Calculated properties

Ba2SbSnP (P21/m), (100) surface, 14.7 Å film
functional: N12-SX
VBM depth below vacuum: 2.80 eV

ScAgP2Se6 (P-31c), sheet, 3 layers
functional: r2SCAN+D3(BJ)
VBM depth below vacuum: 5.88 eV

(010)-oriented Ag₂TlAsS₄ surface (I222, No. 23), 10.1 Å film
functional: hybrid DFT (HSE06)
VBM depth below vacuum: 5.95 eV

CdHfF₆, (001)-oriented film, about 8 Å thick, with Cl for the outermost F
functional: hybrid DFT (HSE06)
VBM depth below vacuum: 9.35 eV

(010)-oriented SrBiO₂Br surface (P2₁/m, No. 11), 10.6 Å film
functional: DFT (PBEsol)
VBM depth below vacuum: 5.20 eV

Tl2Cu2SnSe4 (Fmm2), (110) surface, 12.0 Å film
functional: DFT (LDA)
VBM depth below vacuum: 5.28 eV

(101̄1)-oriented Ti₂Se₃ surface (R3̄c, No. 167), 10.3 Å film
functional: SCAN+rVV10
VBM depth below vacuum: 5.10 eV

(010)-oriented Pb₃CdSnTe₅ surface (Cm, No. 8), 9.0 Å film
functional: DFT (r2SCAN)
VBM depth below vacuum: 4.96 eV

Ba2OHI (C2/m), (100) surface, 18.2 Å film
functional: HISS
VBM depth below vacuum: 5.64 eV

(100)-oriented Cd₂Zn₃SSe₄ surface (C2, No. 5), 4.6 Å film
functional: hybrid DFT (HSE06)
VBM depth below vacuum: 6.53 eV

MgLaNO (Pca21), (100) surface, 11.4 Å film
functional: DFT (r2SCAN)
VBM depth below vacuum: 3.59 eV

InGaAlP3 (Cc), (010) surface, 17.8 Å film
functional: WC
VBM depth below vacuum: 5.16 eV

NbCoGe (F-43m), (110) surface, 18.0 Å film
functional: DFT (r2SCAN)
VBM depth below vacuum: 4.31 eV

PtSSe (P3̄m1, No. 164), 2D form, 2 layers
functional: r2SCAN+D3(BJ)
VBM depth below vacuum: 6.25 eV

Lu2S2Te (Immm), (010) surface, 13.1 Å film
functional: hybrid DFT (HSE06)
VBM depth below vacuum: 5.95 eV

(010)-oriented Tl₅BiSe₄ surface (C2/m, No. 12), 4.3 Å film
functional: DFT (PBEsol)
VBM depth below vacuum: 4.29 eV